| Compound | Symmetry | Case | Method | Remark | Result |
|---|---|---|---|---|---|
| Zr5AgSb3 | P63/mcm | r2SCAN structure | r2SCAN + Boltzmann transport with a constant relaxation time | this method missed its lab check on Hall coefficients for a constant mean free path; so anisotropic that a polycrystal's value can lie far from the mean | initial slope dρ_H/dB of the ordinary Hall resistivity for B ∥ a at 295 K (negative if electron-like) -2.41 ×10⁻¹⁰ m³/C; low-field ordinary Hall coeff. (295 K, B ∥ c, n-type negative) -26.4 ×10⁻¹⁰ m³/C; ordinary Hall coefficient R0 in the weak-field limit at 295 K, averaged over directions (negative for electron-like carriers) -10.4 ×10⁻¹⁰ m³/C |
| the gas-phase dissociation C2H → C2 + H | - | parent molecule: ethynyl radical | r2SCAN-D4//ωB97X-D3(BJ) | not checked against measurements | bond cleavage energy at 0 K 4.92 eV |
| methylated amorphous SiO2 (a model of SiOCH), with 2.8 Si-CH3 and 1.4 OH per nm² | - | reaction O-H* + Ru(dmpd)2 → O-Ru(dmpd)* + Hdmpd (Ru(dmpd)2 = bis(2,4-dimethylpentadienyl)ruthenium) at a full inhibitor layer of acetic acid (bound by AcOH + OH* → C2H3O2* + H2O; 0.7 per nm²), 1.45 nm² cell, gas at 10 Pa | transition-state theory on r2SCAN+rVV10 | not checked against measurements; a higher saddle may lie on the way; from a constrained structure, not a true saddle; one patch of a glass that a learned potential made; the slab may have a lower form; the true top may be higher; with estimated vibrations | Arrhenius activation energy at 250 °C, relative to the adsorbed state 2.60 eV; log10(A / s⁻¹) for the reaction from the adsorbed state at 250 °C 14.4; log10[k(250 °C)/s⁻¹] for the adsorbed precursor state reacting -10.6; decadic logarithm of the reverse reaction rate constant, k in s⁻¹, at 250 °C 10.9; log10 of the reaction probability per impingement at T = 250 °C -24.7 |
| dimerized Si₀.₅Ge₀.₅(100)-(2×1) with all dimer atoms singly capped by hydrogen | - | etch step (*Ge)2(*GeH)SiH + HF(g) → (*Ge)(*GeH)SiHF + *GeH (HF breaking the Si-Ge back bond), Si site with initial bond lengths Si-H 1.49 Å and Si-Ge 2.38, 2.39, 2.45 Å, breaking the 2.39 Å bond, 1.22 nm² cell | RPBE//r2SCAN+rVV10 | not checked against measurements; one random arrangement of the alloy | reactant adsorption energy (negative if bound) 0.03 eV; product energy minus the sum of the isolated reactant energies -0.11 eV |
| gas-phase reaction Hf(NMe2)3(OEt) → Hf(NMe2)3 + OEt | - | - | a collision-limit estimate on ωB97M(2)//PBE0-D3(BJ) | not checked against measurements | upper limit of log10 k∞ (k∞ in s⁻¹) at 200 °C -37.2; upper limit of log10 k∞ (k∞ in s⁻¹) at 300 °C -27.4; upper limit of log10 k∞ (k∞ in s⁻¹) at 400 °C -20.4 |
| As substituting for one Ni atom at a depth of 0.5 Å in Ni/Si-terminated NiSi(111) | - | arsenic atom shifts off its nominal site on relaxing, crystal axes b < a < c | r2SCAN+rVV10 on rescaled rev-vdW-DF2 geometries | the same calculation in rev-vdW-DF2 missed its lab check on pure metals; reference state: metastable, as a structure with a displaced host atom lies over 1 eV lower | energy change on moving the impurity to this site from an equivalent site 4.0 Å below the surface -2.86 eV |
| an O vacancy holding one H in amorphous In-Ga-Zn oxide (In:Ga:Zn = 4:1:1) | - | charge +1, with H bonded to Ga at 1.58 Å, and 2.65 Å from the nearest O | r²SCAN | a learned potential made the glass; this method's wavenumbers just missed their lab check | largest harmonic wavenumber of the hydrogen vibrations 1808 cm-1; Bader charge on H -0.42 e |
| clean Cu(111) | - | reaction Ru(dmbd)(CO)3 → Ru(CO)3* + dmbd* (Ru(dmbd)(CO)3 = tricarbonyl(2,3-dimethylbutadiene)ruthenium) at a full inhibitor layer of pyridine (bound by pyridine → C5H4N* + ½ H2; 4.7 per nm²), A = 1.48 nm² per cell | rev-vdW-DF2//r2SCAN+rVV10 | not checked against measurements; a surface atom is drawn up, over an unknown barrier; from a constrained structure, not a true saddle | ETS relative to the separated reactants 3.06 eV; barrier height measured from the adsorbed state 3.51 eV |